AgIrS2 (space group R-3m) by optB88-vdW => formation energy per atom -0.46 eV atom⁻¹
Mg3Rh2PtIn3 (space group P-62m) by GGA-PBEsol => formation energy per atom -0.46 eV atom⁻¹
K2PbTiTe4 (space group P2/m) by GGA-PBEsol => formation energy per atom -0.72 eV atom⁻¹
TlLiCa3O4 (space group Cm) by GGA-PBEsol => formation energy per atom -2.26 eV atom⁻¹